Simulation summary

With r²SCAN, we obtain for Mg impurity at the Σ5 (210)[001] symmetric tilt grain boundary in face-centered cubic Rh (substitutional at a Rh site 1.8 Å from the GB plane, one solute per 0.81 nm²) (remark: this method missed its lab check) a segregation energy from substitutional solution in bulk rhodium (negative when the solute is bound) of -0.31 eV.
Calculations on Co at the Rh/TiN coincidence phase boundary with (111) planes facing each other and N-terminated TiN (substituting on the most compressed Rh site, one solute atom per 1.00 nm², matched at 16:13 surface cells, rotated by 13.9°, TiN strained by -0.4% and -0.4%) with r²SCAN (remark: not checked against measurements; an idealized interface, with no sites tried inside the TiN) yield a segregation energy from substitutional solution in bulk rhodium (negative when the solute is bound) of -0.42 eV.
With r²SCAN, we obtain for P at the coincidence interface of Rh(111) with O-terminated α-quartz SiO2(0001) (substituting on the most compressed Rh site, one solute atom per 0.81 nm², matched at 13:4 surface cells, rotated by 13.9°, SiO2 strained by -1.5% and -1.5%) (remark: not checked against measurements; an idealized interface, with no sites tried inside the SiO2; a lower, rearranged form isn't counted) a segregation energy from substitutional solution in bulk rhodium (negative when the solute is bound) of -0.74 eV.
Calculations on interfacial Si in the Rh(111)/Ta-TaN(0001) coincidence interface (Ta-terminated TaN, WC structure type) (one solute per 1.00 nm² of interface, lattice-matched at 16:13 surface cells with a 13.9° twist, mismatch strain of 1.5% and 1.5% taken up by TaN) with r²SCAN (remark: not checked against measurements; an idealized interface, with no sites tried inside the TaN) yield an impurity segregation energy from substitutional solution in bulk rhodium, energetically most favourable site (negative if bound) of 0.00 eV.
With r²SCAN, we obtain for Ni at the Rh(111)/α-Al2O3(0001) coincidence interface with Al-terminated α-Al2O3 (solute at an Rh site, 3.2 Å from the interface plane, 0.75 nm² of interface per solute atom, matching 3:1 surface unit cells, rotated 30°, Al2O3 at -2.2% and -2.2% strain) (remark: not checked against measurements; an idealized interface, with no sites tried inside the Al2O3; the cell's two interfaces act on each other across the thin layer; the host has moments that may be an artifact) a segregation energy from substitutional solution in bulk rhodium (negative when the solute is bound) of -0.20 eV.